DFT results

YGaGe in P2/c, 2/2 superlattice by PET-OMAD-S (machine-learned potential) => shear modulus (Hill average) 38.30 GPa, Young's modulus (Hill average) 97.30 GPa, Poisson's ratio (Hill average) 0.270, longitudinal speed of sound in a polycrystal 4.479 km/s, transverse speed of sound in a polycrystal 2.513 km/s, elastic Debye temperature 301.3 K
Pd2AlCu in Pmmm, 3/3 superlattice by SevenNet-0 (machine-learned potential) => shear modulus (Hill average) 31.71 GPa, Young's modulus (Hill average) 89.25 GPa, Poisson's ratio (Hill average) 0.407, longitudinal speed of sound in a polycrystal 4.763 km/s, transverse speed of sound in a polycrystal 1.883 km/s, elastic Debye temperature 263.1 K
K2AlInSb2 in P2/m, 2/2 superlattice by PET-OMAD-S (machine-learned potential) => shear modulus (Hill average) 8.08 GPa, Young's modulus (Hill average) 21.62 GPa, Poisson's ratio (Hill average) 0.338, longitudinal speed of sound in a polycrystal 2.949 km/s, transverse speed of sound in a polycrystal 1.459 km/s, elastic Debye temperature 150.8 K
Ta5V5Ru2 in Pmma, 2 + 2 superlattice by PET-MAD-S 1.6 (machine-learned potential) => shear modulus (Hill average) 79.29 GPa, Young's modulus (Hill average) 207.3 GPa, Poisson's ratio (Hill average) 0.307, longitudinal speed of sound in a polycrystal 4.814 km/s, transverse speed of sound in a polycrystal 2.538 km/s, elastic Debye temperature 340.2 K
Cr2HfZrTa2C6 in Pmm2, 1/1 superlattice by SevenNet-0 (machine-learned potential) => shear modulus (Hill average) 117.7 GPa, Young's modulus (Hill average) 305.7 GPa, Poisson's ratio (Hill average) 0.299, longitudinal speed of sound in a polycrystal 6.382 km/s, transverse speed of sound in a polycrystal 3.420 km/s, elastic Debye temperature 509.6 K
SrCoPdGa in Pmm2, 1/1 superlattice by MACE-MPA-0 (machine-learned potential) => shear modulus (Hill average) 20.05 GPa, Young's modulus (Hill average) 51.68 GPa, highest zone-centre vibration of the computed cell 243.9 cm⁻¹, Poisson's ratio (Hill average) 0.289, longitudinal speed of sound in a polycrystal 3.298 km/s, transverse speed of sound in a polycrystal 1.797 km/s
Si2SnGe in P-4m2, 1/1 superlattice by WC => shear modulus (Hill average) 45.22 GPa, Young's modulus (Hill average) 111.7 GPa, Poisson's ratio (Hill average) 0.235, Vickers hardness (empirical estimate) 6.828 GPa, longitudinal speed of sound in a polycrystal 5.535 km/s, transverse speed of sound in a polycrystal 3.256 km/s
TiVB2 in P21/m, 4/4 superlattice by PET-MAD-S 1.6 (machine-learned potential) => shear modulus (Hill average) 185.8 GPa, Young's modulus (Hill average) 423.5 GPa, Poisson's ratio (Hill average) 0.140, longitudinal speed of sound in a polycrystal 9.328 km/s, transverse speed of sound in a polycrystal 6.037 km/s, elastic Debye temperature 921.3 K
Hf2ZnN in R-3m by PET-OMAD-S (machine-learned potential) => shear modulus (Hill average) 81.02 GPa, Young's modulus (Hill average) 205.4 GPa, elastic constant C11 278.6 GPa, elastic constant C12 84.93 GPa, elastic constant C13 98.42 GPa, elastic constant C33 212.8 GPa
Hf2Zr2C3S in Cmmm, 1/1 superlattice by SevenNet-0 (machine-learned potential) => shear modulus (Hill average) 123.2 GPa, Young's modulus (Hill average) 314.4 GPa, highest zone-centre vibration of the computed cell 566.2 cm⁻¹, Poisson's ratio (Hill average) 0.276, longitudinal speed of sound in a polycrystal 6.626 km/s, transverse speed of sound in a polycrystal 3.688 km/s
IrSnPb in P4/nmm, 1/1 superlattice by PET-OMAD-S (machine-learned potential) => shear modulus (Hill average) 24.77 GPa, Young's modulus (Hill average) 68.66 GPa, Poisson's ratio (Hill average) 0.386, longitudinal speed of sound in a polycrystal 3.244 km/s, transverse speed of sound in a polycrystal 1.398 km/s, elastic Debye temperature 166.2 K
Zr6Si2BC in C2/m, 1/1 superlattice by PET-OMat-S (machine-learned potential) => shear modulus (Hill average) 74.85 GPa, Young's modulus (Hill average) 190.0 GPa, highest zone-centre vibration of the computed cell 556.1 cm⁻¹, Poisson's ratio (Hill average) 0.269, longitudinal speed of sound in a polycrystal 6.332 km/s, transverse speed of sound in a polycrystal 3.558 km/s